DFT results

a (001)-oriented Ga3In8Pd2Ni26MgN8 surface (Pm) was studied in r²SCAN (remark: on the NiIn2 side of (001), C next to Ni, O to In and Ni), where its r2SCAN CO2* dissociation barrier equals 0.88 eV, its ΔE‡_diss from CO2(g) (r²SCAN) equals 0.80 eV, its CO2 dissociated-state energy with the fragments next to each other (r2SCAN meta-GGA) equals -0.11 eV and its ETS for CO2 dissociation in r2SCAN equals 0.80 eV. a (0001)-oriented TaInSe2 surface (P-6m2) was studied in r²SCAN (remark: on the In side of (0001), next to In), where its r2SCAN CO2* dissociation barrier equals 1.30 eV, its ΔE‡_diss from CO2(g) (r²SCAN) equals 1.25 eV and its ETS for CO2 dissociation in r2SCAN equals 1.25 eV. Within r²SCAN, a (10-10)-oriented Sn3Ni5Li surface (P6322) (remark: on (10−10), C next to Ni, O to Li, Ni and Sn) is found to have a r2SCAN CO2* dissociation barrier of 0.46 eV and a CO2 dissociated-state energy with the fragments next to each other (r2SCAN meta-GGA) of -0.53 eV.